DFT results

With LDA, we obtain for ordered In0.5Al0.5Se0.5Te0.5 (P3m1) (remark: doubtful: the gap is so narrow that the bands may be inverted) a CBM effective mass of 0.10 m0.

With rigid-ion Morse (force field), we obtain for ZrO2 (zirconium dioxide) (Pbcn) (under +2.25% shear between [100] and [001]) a strain energy per atom of 3.046 meV per atom and a shear stress component of 3.404 GPa.

With PBE, we obtain for w-boron nitride (+1% equibiaxial strain in (10-10)) a wavenumber of the lowest-lying optical phonon at the Brillouin zone centre (negative if imaginary) of 469.1 cm-1.

Calculations on TaNb2WC4 (Pmm2) (under biaxial strain of +4.5% in the (001) plane, other dimensions fixed) with PBE yield a density of states within about 0.2 eV of the Fermi energy of 0.720 states/eV per atom.

With PET-OMAD-S (machine-learned potential), we obtain for ordered Sn0.7Si0.3 (Imm2) a volume per atom of 23.9 Å³ per atom.

With PBE, we obtain for ZrTi3Si4 (Pmm2) a density of states within about 0.2 eV of the Fermi energy of 0.482 states/eV per atom.

With MACE-MPA-0 (machine-learned potential), we obtain for SrFe2ZrO6 (P4/mmm) (P = 12 GPa) a volume per atom of 11.0 Å³ per atom.

Calculations on YMn2Sb2 (P-3m1) with PET-OMat-S (machine-learned potential) (remark: without LO-TO splitting) yield a top zone-centre optical mode of 197 cm-1.